Computed values

Task: estimate the r²SCAN result for Dy1 Pt1 Sb1 (No. 216) (remark: 4f levels left out).
Answer: linear pressure coefficient of Eg 72.9 meV/GPa, calculated slope of Eg versus the natural logarithm of volume -8.05 eV, calculated direct-gap volume deformation potential aV -8.05 eV and bulk modulus B 110 GPa